DFT results

crystal; space group; system; method; sum of Be atomic spin populations [electrons]; sum of C atomic spin populations [electrons]
carbon; Fd-3m; substitutional Be complexed with substitutional Be, charge +1, spin 1/2, about Cs symmetry; DD-PBE0 on HSE06 geometries; 0.09; 0.91